DFT results

We ran BEEF-vdW on a cadmium dopant on an aluminum site (next to 11 Mo and 1 Nb) in NbMo11Al4 (Amm2, no. 38) (1 in 8) and found that its DOS near EF (about ±0.4 eV) is 0.457 states/eV per atom.
We ran HSE06 on a magnesium dopant on a gold site in K4AuCuAs2 (C2/m, no. 12) (1 in 4) (remark: doubtful) and found that its total spin magnetic moment of the cell is 0.500 Bohr magnetons and its max. atomic spin moment ms is 0.020 Bohr magnetons.
We ran HSE06 on the (100) surface of Mg2LaZn4 (I4/mmm) (6.9 Å film) (remark: doubtful) and found that its DOS near EF (about ±0.2 eV) is 0.669 states/eV per atom.
When As substituting for P (6-fold site) in Ca3Al2P4 (C2/c) (1 in 16) is calculated with DD-RSH-CAM, the calculated maximum bandgap in the neighbourhood of the Fermi energy is 2.056 eV and the calculated HOMO-LUMO energy gap ΔEHL is 2.056 eV.
We ran PBEsol on TiCrMnAl (F-43m, no. 216) and found that its lowest q = 0 optical phonon frequency ν_opt (minus sign if imaginary) is 219.9 1/cm.
We ran HSE06 on B substituting for N (next to 2 Ti and 4 V) in Zr2Ti3V3N4 (Pm) (1 in 8) and found that its DOS near EF (about ±0.4 eV) is 0.384 states/eV per atom.
When a Co3PtCu3(11-20) slab (R3m, no. 160) (5.1 Å film) is calculated with vdW-DF2, the magnetic moment is 0.76 μ_B/atom.
When LiSc2RuO6 (P2_1/c, no. 14) is calculated with r2SCAN (remark: not the ground state), the max. atomic spin moment ms is 1.753 Bohr magnetons.
We ran PBEsol on V3Mo (Immm, no. 71) and found that its formation enthalpy is -0.08 eV atom⁻¹.
When a neutral vacancy on the copper sublattice (site 2 of 2) in YCuAl2 (C2/m, no. 12) (36-atom cell) is calculated with PBEsol, the DOS near EF (about ±0.4 eV) is 0.560 states/eV per atom.
When Gd substituting for Nb in 2H-NbS2 (P63/mmc) (1 in 8) is calculated with AM05+U+SOC, the DOS near EF (about ±0.4 eV) is 0.632 states/eV per atom, the max. atomic spin moment ms is 6.853 Bohr magnetons and the maximum absolute local orbital moment is 0.007 Bohr magnetons.
We ran HSE12s on the (010) surface of RbHS (P21/m) (10.1 Å film) and found that its calculated lowest direct bandgap is 3.925 eV.
When a CaAg2SiSe4(100) slab (I222, no. 23) (7.0 Å film) is calculated with PBEsol (remark: doubtful: the cells may differ in a second way, such as a distortion that only some of them made, so their differences needn't come from the stated change), the surface formation energy is 0.18 J m⁻².
When a neutral Pd vacancy in HfPd3 (Pm-3m) (32-atom cell, Hf-rich) is calculated with r2SCAN+SOC, the E_form is 1.27 eV.
We ran HSE06+D3(BJ) on a neutral vacancy on the selenium sublattice in TiSn3S6Se2 (P-3m1, no. 164) (36-atom cell, from the pure elements) (remark: doubtful: it includes the strain energy of another functional's geometry) and found that its E_form is 1.80 eV.
We ran HSE06 on a MnNi3Ga(010) slab (C2/c, no. 15) (12.9 Å film) and found that its calculated energy gap is 0.00 eV.